{"compound": "elementary step *CuF → *Cu + *F on Cu(111)", "method": "harmonic transition-state theory on rev-vdW-DF2", "remark": "this method missed its lab check on barriers", "log10 of the rate constant of the forward reaction in s⁻¹ at 200 °C": 11.0, "log10 of the rate constant of the forward reaction in s⁻¹ at 300 °C": 11.3, "log10 of the rate constant of the forward reaction in s⁻¹ at 400 °C": 11.6, "log10 of the reverse rate constant in s⁻¹ at 300 °C, per site at unit coverages": 11.7, "common logarithm of the reaction probability per molecule striking the surface from the gas at 300 °C": 0.0}